MnAu8In2 (Immm) by r2SCAN meta-GGA -> site-projected magnetic moment of Mn 4.34 Bohr magnetons
Nb6MnAl (Pm-3) by r2SCAN meta-GGA -> site-projected magnetic moment of Nb -0.25 Bohr magnetons, site-projected magnetic moment of Mn 3.19 Bohr magnetons
RbKMnO4 (Pnma) by r2SCAN+U -> site-projected magnetic moment of Mn 0.81 Bohr magnetons
MnFe5Ni6 (Cmmm) by r2SCAN meta-GGA -> site-projected magnetic moment of Mn 3.52 Bohr magnetons